Computed values

At the optB86b-vdW level, a bilayer of H-MoSeTe (Se-Mo-Te from the bottom) on H-MoSeTe (Te-Mo-Se from the bottom) midway between AbA BaB and AbA CbC stacking (sites lettered from the bottom, anions in capitals) (remark: not checked against measurements; sensitive to the choice of valence shells) shows an energy relative to AbA BaB stacking of 20.39 meV per unit cell and an interlayer spacing between the facing atomic planes of 3.231 Å. At the r2SCAN level, Mg on C's site next to interstitial H in C (Fd-3m) (in its lowest form at each charge) shows a relaxation volume (charge 0) of 13.0 Å³, a slope of the formation energy with tensile biaxial strain in the (001) plane (charge 0, minimum over orientations) of -681 meV/%, a slope of the formation energy with tensile biaxial strain in the (001) plane (charge 0, maximum over orientations) of -596 meV/%, a slope of the formation energy with tensile strain under uniaxial stress along [110] (charge 0, minimum over orientations) of -381 meV/% and a slope of the formation energy with tensile strain under uniaxial stress along [110] (charge 0, maximum over orientations) of -237 meV/%. According to DLPNO-CCSD(T)/CBS//B3LYP-D4 plus ωB97M-V/SMD solvation, the reaction H2O + AlCl2(SbH2)(H2O) → AlCl2(OH)(H2O) + SbH3 in aqueous solution (non-ionized species at 1 mol·L⁻¹ in pure water, solvent not modeled explicitly) (remark: checked against only a few measurements) has a Gibbs energy of reaction at 25 °C of -81.3 kJ/mol. At the RPBE//r2SCAN+rVV10 level, the reaction O-W(NtBu)2(NMe2)* + O3 → O-W(NtBu)2(NMeCH2-OOOH)* (oxidant's insertion; following O-H* + W(NtBu)2(NMe2)2 → O-W(NtBu)2(NMe2)* + HNMe2; the grafted W is bonded to one O of the surface) on α-cristobalite SiO$_2$(101) with 4.9 single Si-OH groups per nm² (1.63 nm² surface cell) (remark: not checked against measurements; a higher saddle may lie on the way; a lower path may exist; an electron probably moves on adsorption; one determinant describes ozone poorly; the surface has already gained unpaired spins) shows an activation barrier (from the adsorbed state) of -0.31 eV and an overall barrier (largest rise from any state to a later one) of 0.47 eV. At the HSE06 level, the hafnium-oxygen pair (Hf$_{Si}$–O$_{i}$) in β-Si$_3$N$_4$ (charge -1, spin 1/2, about C1 symmetry, nucleus: N with 3 Si at 1.73 to 1.75 Å, 4.84 Å from the atom with the most spin) (remark: this charge is never the stable one) shows an isotropic ¹⁴N hyperfine coupling a of 2.59 MHz, an axial ¹⁴N hyperfine coupling b (A∥ = a + 2b) of 1.21 MHz, a quadrupole coupling eQVzz/h of ¹⁴N of -2.38 MHz, a field-gradient asymmetry η of 0.04, a net spin on the atom (in its Voronoi cell) of 0.020 electrons and a net s spin on the atom (in its PAW sphere) of 0.001 electrons. According to HSE06 on r2SCAN+rVV10 geometries, lead-doped TiO$_2$ anatase with interstitial hydrogen (1 Pb in place of Ti and 2 H_int in 16 formula units) (most stable configuration found, fully relaxed cell) (remark: the same calculation in r2SCAN+rVV10 missed its lab check; the rutile cell can't hold a distortion that may lower it; these methods wrongly put other TiO2 phases below rutile) has an energy relative to the rutile phase of -113.1 meV per formula unit. At the LAK on r2SCAN geometries level, c-BN:Cd (F-43m) with Cd_B on 6.25% of B sites, 5.3×10²¹ cm⁻³ (neutral dopants in a periodic supercell, undoped r2SCAN lattice parameters, without SOC) (remark: not checked against measurements; its carriers are neither clearly free nor bound) shows a magnetic moment per dopant of 0.99 μB, a magnetic moment on Cd of 0.14 μB and a magnetic moment on Cd's neighbors of 0.48 μB. At the r2SCAN level, the nitrogen vacancy with an added fluorine atom near the interface of Al$_2$SiO$_5$ deposited on GaN(0001) (1.5 Å inside GaN from interface 1, Al$_2$SiO$_5$/GaN on the (0001) Ga face) (remark: one site in one model; shallow levels aren't counted; its depth differs with its charge) shows a stable charge with the Fermi level at the VBM of GaN of 2 e and a stable charge with the Fermi level at the CBM of GaN of 0.00 e. At the RPBE on r2SCAN geometries level, a lanthanum atom occupying a hafnium lattice site (La$_{Hf}$) in hafnium nitride (HfN) (No. 225) (remark: not checked against measurements) shows a solution energy (against bulk La and bulk Hf) of 1.74 eV. According to PBE0-D3(BJ) on r2SCAN+rVV10 geometries, the reaction W-O + H2O → W-OH + H-O of one molecule with one W-O bond in glassy WO$_3$ (representative W–O bond, 1.69 Å long, attacked W 5-coordinated by O, leaving O 1-coordinated by W) (remark: a learned potential made the glass; its cells are open ones, with large voids) has a calculated gap of the cell at Γ (before the molecule comes) of 4.51 eV and a calculated gap of the cell at Γ (with the molecule beside it, before it reacts) of 4.52 eV. According to r2SCAN+rVV10, the band of the up-and-down vibration of H bonded to three Ru (the higher in wavenumber of 2 such; 3 modes per cell) at the reacting site after the step SiH2* → SiH* + H* (earlier: SiH4 dissociates at its bond to H, then the fragment gives H to the face) on bare ruthenium (0001) substrate (cell area 1.0 nm²) (remark: such values missed their lab check in r2SCAN+rVV10; one H had left the Si atom beforehand, which the equation doesn't show; the product may have lower forms) has a harmonic wavenumber of the band's lowest mode of 1203 cm-1 and a harmonic wavenumber of the band's highest mode of 1225 cm-1. According to r2SCAN, Ru solute at the Σ9(221)[1$\bar{1}$0] STGB in fcc Ir (Ir-site substitution at the site of greatest compression, GB area per solute 0.89 nm²) (remark: this method missed its lab check) has a segregation energy from a substitutional site in bulk Ir (negative if bound) of 0.00 eV. At the HSE06 ΔSCF on r2SCAN geometries level, a Ga atom (neighbours O at 1.85, 1.92, 1.92, 1.97 and 2.22 Å; nearest metal Ga at 2.95 Å; 3.56 Å from the defect) at an O vacancy (charge +2; the missing O was bonded to 3 Ga; nearest metals Ga at 1.6 Å, Ga at 2.1 Å, Ga at 2.2 Å, Ga at 3.1 Å and Ga at 3.3 Å) in amorphous Ga2O3 (remark: not checked against measurements; a learned potential made the glass; includes a lasting rearrangement of the glass; without the cell's charged background, about 0.2 eV higher per unit of positive charge) shows a core-level Ga 2p binding-energy shift (relative to its element's mean in the defect-free film) of 0.27 eV. At the TASK level, an Al vacancy near the interface of Si3N4 on the polar faces of Al0.25Ga0.75N (5.8 Å into the Al0.25Ga0.75N from interface 1, the metal face, (0001), of Al0.25Ga0.75N against Si3N4, at a site bonded to 4 N) (remark: one site in one model; not converged with the cell's size; the same calculation in HSE06 missed its lab check) shows an effective correlation energy U (charge -2) of 0.51 eV. According to r2SCAN, layered hexagonal (held flat) GaN with Ca on 8.33% of the cation sites and Hf on 8.33% of the cation sites (clamped to the wurtzite phase's (0001) plane at +2% biaxial strain, one quasi-random Ga40Ca4Hf4N48 cell) (remark: not checked against measurements) has a lattice constant a of 3.335 Å and a lattice constant c of 4.856 Å. At the r2SCAN molecular dynamics level, one impact of a neutral 35 eV Ar atom on pristine (100) facet of MgO (incident along the normal, aimed at a point 0.1 Å from the highest Mg atom, on a line that passes 0.10 Å from Mg at the top and 0.09 Å from O 2.1 Å below the top, slab at 0 K, depths below the host's highest atom, negative above it) (remark: the total energy wasn't well conserved; one trajectory, not a mean) shows a kinetic energy of the projectile (at 45.4 fs) of 0.05 eV, a kinetic energy of the projectile (at 79 fs) of 1.96 eV, a kinetic energy of the projectile (at 97.8 fs) of 2.91 eV, a kinetic energy of the projectile (at 113.9 fs) of 3.23 eV, a kinetic energy of the projectile (at 149 fs) of 3.28 eV and a kinetic energy of the projectile (at 166.3 fs) of 3.26 eV. At the HSE06 (relaxed in HSE06) level, substitutional F at the O site in a-InGaZnO with In:Ga:Zn = 2:3:1 (averaged over sites) (remark: a learned potential made the glass; not checked against measurements; a lower hop is often missed; one hop doesn't show how mobile it is) shows a lowest single-hop barrier (charge +1, F moves to another place) of 1.57 eV. According to HSE06, Ga on Si's site near the interface of SiO2 on the polar faces of Al0.25Ga0.75N (1.8 Å into the amorphous SiO2 from interface 1, the metal face, (0001), of Al0.25Ga0.75N against SiO2, at a site bonded to 4 O) (remark: one site in one model; involves a charge at which the stack's own anions bond to each other; this method missed its lab check) has a transition level above valence band of Al0.25Ga0.75N (+1/0) of 0.74 eV, a transition level below conduction band of Al0.25Ga0.75N (+1/0) of 2.98 eV, a transition level above valence band of amorphous SiO2 (+1/0) of 1.74 eV and a transition level below conduction band of amorphous SiO2 (+1/0) of 5.74 eV. At the RPBE level, a single Pd adatom at a close-packed step of fcc Co(100) shows a distance to the nearest Co atom (at the step's foot) of 2.59 Å, a Bader charge (at the step's foot) of -0.33 e and a magnitude of its Hirshfeld spin moment (at the step's foot) of 0.30 μB. At the BEEF-vdW on rev-vdW-DF2 geometries level, an ordered monolayer of the phosphonic acid C18H39O3P (R-PO(OH)2 → RPO3H* + ½ H2, R = octadecyl) on clean θ-TaN(0001) slab terminated in Ta (molecules packed at 3.84 per nm², 2 to a cell) (remark: this kind of calculation missed its lab check; such changes were mostly too negative; a head's P has sunk onto the metal, so it's no plain phosphonate; a packing that reacted further is lower, so the layer may not last; a proton has passed between the heads, so the equation gives their average form) shows a change in work function on coating of -2.03 eV. According to r2SCAN+rVV10, the band of the Si-H stretch of SiH bonded to three Si (2 modes per cell) at the reacting site after the step SiH2Cl2(g) → SiH2Cl* + Cl* (at two bonded surface atoms (bare Si and bare Ge)) on otherwise hydrogen-covered silicon (110) face (cell area 1.3 nm²) (remark: the product may have lower forms) has a harmonic wavenumber of the band's lowest mode of 2179 cm-1 and a harmonic wavenumber of the band's highest mode of 2184 cm-1. At the HISS level, a-In-Zn-O (In:Zn = 5:1) containing an O_i defect (site where the 0 charge state forms a peroxide anion, one O coordinated to three In at 2.19, 2.20 and 2.64 Å, the other to two In at 2.13 and 2.29 Å) (remark: a learned potential made the glass; not checked against measurements, and a related check on crystals missed; a single hole may be bound too weakly; one site in one model; a lower form of another sort isn't counted) shows a transition level below conduction band (-1/-2) of 1.48 eV and a transition level above valence band (-1/-2) of 1.32 eV. At the ωB97M-V//ωB97X-D3(BJ) level, the gas-phase addition MoOCl4 + HBr → Mo(OH)BrCl4 (remark: not checked against measurements) shows a reaction enthalpy at 298 K of 88.1 kJ/mol, a Gibbs energy of reaction at 100 °C and 1 bar of 139.3 kJ/mol, a Gibbs energy of reaction at 200 °C and 1 bar of 153.4 kJ/mol, a Gibbs energy of reaction at 300 °C and 1 bar of 167.5 kJ/mol and a Gibbs energy of reaction at 400 °C and 1 bar of 181.4 kJ/mol. At the r2SCAN+rVV10 level, Si(OEt)4 adsorbed on GaN(0001), with OH on three in four of the top Ga atoms and H2O on the rest (non-dissociative adsorption, θ = 0.95 nm⁻²) (remark: the slab has an unscreened polarization field; the surface is metastable, as it has a lower form) shows a net Bader charge on the adsorbate of 0.05 e and a vacuum level shift on adsorption of -0.42 eV. According to HSE06, the carbon-carbon pair (C$_{i}$–C$_{i}$) in 4H-SiC (most stable configuration of each charge state) (remark: not checked against measurements) has a relaxation volume (charge +2, Fermi level at the valence band top) of 19.2 Å³, a relaxation volume (charge +2, Fermi level at the conduction band bottom) of 20.0 Å³, a slope of the formation energy with tensile biaxial strain in the (001) plane (charge +2, Fermi level at the valence band top) of -762 meV/%, a slope of the formation energy with tensile strain under uniaxial stress along [100] (charge +2, Fermi level at the valence band top, minimum over orientations) of -404 meV/% and a slope of the formation energy with tensile strain under uniaxial stress along [100] (charge +2, Fermi level at the valence band top, maximum over orientations) of -95 meV/%. At the optB88-vdW//rev-vdW-DF2 level, an adlayer of CH3 on Al-terminated Ni2Al3(10-11) (1.21 nm² cell) (remark: not checked against measurements; the surface itself rearranges; may be far too high, as forms that rebuild the surface were set aside) shows a mean adsorption energy per adsorbate (negative if bound) (11.6 per nm²) of -1.77 eV. At the r2SCAN on HSE06 geometries level, N on O's site next to Si on Al's site in θ-Al2O3 (C2/m) (charge +1, spin 1/2, on the Al site with 4 O at a mean 1.77 Å and the O site with 3 Al at a mean 1.79 Å, about C1 symmetry, nucleus: O with 1 Si at 1.64 Å and 2 Al at 1.97 to 1.98 Å, 2.69 Å from the atom with the most spin) shows a net spin on the atom (in its Voronoi cell) of 0.022 electrons. According to ωB97M-V/SMD//B3LYP-D4, B–N bond cleavage in B(NH$_2$)$_2$–NHB(NH$_2$)$_2$ (cluster model of BN) by aqueous HF$_2$⁻ (3 additional explicit water molecules, 1 M etchant, associative mechanism) (remark: this method missed its lab check; in ωB97M-V/SMD it lies below a neighboring minimum, so is no barrier from that side) has a Gibbs energy of the second transition state relative to the separated reactants (H transfer, 25 °C) of 51.9 kJ/mol and a Gibbs energy of the third transition state relative to the separated reactants (H transfer, 25 °C) of 50.0 kJ/mol. According to r2SCAN+rVV10, one Ne atom on free-standing monolayer 1H-MoS2 with a vacancy of one Mo and three of its S neighbours (cut from the upper face) (remark: the defect has reconstructed, with an atom moved to another site) has a zero-point correction to the energy relative to the free gas (at the transition state for passing through) of 0.031 eV. At the LAK on r2SCAN geometries level, an O atom (bonded to 1 In and 2 Ga; 2.53 Å from the defect) at an O vacancy (charge 0; the missing O was bonded to 2 In and 2 Ga; nearest metals Ga at 1.8 Å, In at 1.9 Å, Ga at 2.4 Å, In at 2.6 Å and Ga at 3.4 Å) in low-density non-crystalline InGaZnO$_4$ (mass density 5.53 g/cm³) (remark: such values missed their lab check; a learned potential made the glass) shows a quadrupole coupling C_Q of ¹⁷O of 4.12 MHz. At the r2SCAN with semicore states level, an O atom (bonded to 2 In and 2 Zn at 2.06 to 2.15 Å) in a-In-Zn-O (cation ratio In:Zn = 2:1) (defect-free quenched configuration #4) (remark: such values missed their lab check; a learned potential made the glass) shows a quadrupole coupling C_Q of ¹⁷O of -1.46 MHz. At the r2SCAN level, Hf-site Ga near the a-HfO$_2$/a-InGaZnO$_4$ interface (layer: amorphous HfO$_2$, distance from interface 2: 0.6 Å, bonded atoms: 8 O) (remark: one site in one model; involves a charge at which the stack's own anions bond to each other; the same calculation in HSE06 missed its lab check) shows an effective correlation energy U (charge 0) of 0.13 eV.